* monoclinic gold(III) chloride (AuCl3) (space group P21/c), shear strain of +1.5% between the [001] and [010] directions: M08-HX calculated minimum direct band gap 5.255 eV, median energy of optical transitions 11.24 eV
* tetragonal AgFPbTe (space group P4/nmm): GGA-PBEsol atomic volume 21.7 Å3/atom
* Ga4P3As (space group R3m): DD-RSH-CAM calculated bandgap 2.19 eV [experiment: GaP0.75As0.25 (alloy, F-43m): band gap 2.12 eV (300 K, indirect, single-crystal epitaxial film, optical measurement)]
* cubic AlBaBr6 (space group Fm-3m): r²SCAN density of electronic states g(E) within roughly 0.2 eV on either side of the Fermi level 1.349 states/eV per atom